Simulation summary

Task: estimate the r2SCAN result for tetragonal LuCo2GeSi (P4/nmm, #129).
Answer: shear modulus 95 GPa and Young's modulus of elasticity 236 GPa

Q: What does PBE give for rhombohedral CaNi3 (R-3m, #166)?
A: The shear modulus is 51.1 GPa and the Young's modulus of elasticity is 132 GPa.

Task: estimate the r2SCAN result for hexagonal LuAuSi (P-6m2, #187).
Answer: shear modulus 71 GPa and Young's modulus of elasticity 176 GPa

Task: estimate the r2SCAN+rVV10 result for Cs2AuBrF8 (Immm).
Answer: shear modulus 11 GPa and Young's modulus of elasticity 30 GPa